{"compound": "BaNi₃Zn₂", "space_group": "P6/mmm", "system": "neutral interstitial Ne atom, 36-atom host supercell", "method": "r2SCAN", "maximum atomic displacement in the host lattice [Å]": 1.274}
{"compound": "Ga₆Al₂N₅P₃", "space_group": "Cm", "system": "neutral Ga interstitial, 32-atom host supercell", "method": "BEEF-vdW", "average DOS within approximately ±0.4 eV of the Fermi level [states/eV per atom]": 0.119}